Q: What does LAK on r2SCAN geometries give for 1.85 at.% C-substituted Ge (Fd-3m, impurity density 8.1×10²⁰ cm⁻³) (periodic neutral impurities, r2SCAN lattice of the undoped host, spin-orbit coupling neglected, conduction band minimum taken at the L point) (remark: not checked against measurements; the doped cell is a semimetal)?
A: The doped-to-undoped conduction band velocity ratio at the filling level for one electron per dopant, corrected for supercell band folding is 0.90, the Bloch spectral weight of the unfolded CB where EF would lie if each dopant donated one electron is 77 %, the C character of the CB (at EF for 1 e⁻ per dopant) is 5.0 % and the projection of the pristine host conduction band onto the atom the dopant replaces, at the Fermi energy assuming one electron per dopant is 1.9 %.

Q: What does LAK on r2SCAN geometries give for InGaZnO4 (R3m) with H on 6.25% of the O sites (3.1×10²¹ cm⁻³) (crystal with Ga and Zn in separate layers, periodic array of neutral dopants, site beside 1 Ga and 3 Zn, at the undoped r2SCAN lattice, no spin-orbit coupling) (remark: not checked against measurements)?
A: The band velocity at EF normalised to the undoped value after correction for band folding by the dopant array is 0.79, the spectral weight of the unfolded band at the Fermi surface is 73 %, the relative H weight in the band's Fermi-surface states is 1.2 % and the site-projected band weight at the Fermi surface (replaced atom, before doping) is 2.6 %.

Task: estimate the r²SCAN result for 4H-SiC (P63mc) with Sb on 2.08% of the Si sites (1.0×10²¹ cm⁻³) (periodic array of neutral dopants, site beside 4 C (hexagonal), at the undoped r2SCAN lattice, site symmetry 3m, no spin-orbit coupling) (remark: not checked against measurements; another form is close in energy, and other methods may prefer it).
Answer: band velocity at EF normalised to the undoped value after correction for band folding by the dopant array 1, spectral weight of the unfolded band at the Fermi surface 99 %, relative Sb weight in the band's Fermi-surface states 7.6 % and site-projected band weight at the Fermi surface (replaced atom, before doping) 1.5 %

Task: estimate the TASK on r2SCAN geometries result for Be-substituted InGaZnO4 (R3m, 11.1% of the Zn sublattice, 1.4×10²¹ cm⁻³) (Ga and Zn on separate crystal planes, periodically arranged neutral dopants, cell fixed to the undoped r2SCAN one, spin-orbit interaction omitted) (remark: not checked against measurements).
Answer: doped-to-undoped conduction band velocity ratio at the filling level for one electron per dopant, corrected for supercell band folding 0.98, Bloch spectral weight of the unfolded CB where EF would lie if each dopant donated one electron 98 %, Be character of the CB (at EF for 1 e⁻ per dopant) 0.3 % and projection of the pristine host conduction band onto the atom the dopant replaces, at the Fermi energy assuming one electron per dopant 0.8 %